{"formula": "KAcSeTe", "sg": "R3m", "xc": "HSE12", "theoretical minimum direct band gap [eV]": 3.434}
{"formula": "Ni5Pt2Fe", "sg": "Cmmm, orthorhombic", "xc": "GGA-PBEsol", "near-Fermi-level density of states (DOS, window half-width ≈ 0.4 eV) [states/eV per atom]": 1.268, "degree of spin polarisation around EF [%]": -39.81, "maximum local spin moment [Bohr magnetons]": 2.915}
{"formula": "V4Ag3CuO12", "sg": "Immm, orthorhombic", "xc": "PET-MAD-S 1.6 (machine-learned potential)", "ΘD (elastic) [K]": 605.2}
{"formula": "Al2Fe3W2", "sg": "R3m, rhombohedral", "xc": "HSE06", "theoretical width of the largest electronic gap close to EF [eV]": 0.492, "theoretical ε(lowest unoccupied) − ε(highest occupied) [eV]": 0.492}
{"formula": "AlIn2AsSb2", "sg": "I-4m2, tetragonal", "case": "neutral interstitial In (In(i)), 30-atom host supercell, chemical potentials taken from the elemental phases", "xc": "rMS-RPBEl", "remark": "doubtful: it includes the strain energy of another functional's geometry", "formation energy [eV]": 2.09}
{"formula": "VNiGe", "sg": "Pnma", "case": "(001) surface, 14.0 Å film", "xc": "r²SCAN", "average nearest-neighbor distance ⟨dNN⟩ [Å]": 2.382, "film thickness t from the outermost nuclear positions [Å]": 13.08, "shortest interatomic distance d_min [Å]": 2.281}
{"formula": "MnSi2", "sg": "I4/mmm", "case": "(001) surface, 11.0 Å film", "xc": "LDA (VWN)", "near-Fermi-level density of states (DOS, window half-width ≈ 0.2 eV) [states/eV per atom]": 0.655, "degree of spin polarisation around EF [%]": 29.00, "maximum local spin moment [Bohr magnetons]": 0.858}
{"formula": "MoNbTi6C4", "sg": "R3m, rhombohedral", "case": "Hf atom occupying a Ti lattice site (HfTi) (site 1 of 2), site fraction 1/12", "xc": "r²SCAN", "lattice parameter a [Å]": 6.113, "c [Å]": 14.87, "average distance from the dopant site to its 3 nearest neighbors [Å]": 2.250, "per-atom volume change ΔV/V0 [%]": 1.632}